When MnFe2Al3 [P4/mmm] (at 4 GPa) is calculated with HSE, the calculated bandgap energy is 0.00 eV.